DFT results

According to N12, triclinic PdNi2Sn4 in #2 has an electronic density of states near the Fermi level (within about 0.4 eV) of 0.414 states/eV per atom.